DFT results

We ran r2SCAN on a (112) slab of Cu6 Sc1 Si2 (P4/mmm) and found that its electron work function is 4.67 eV.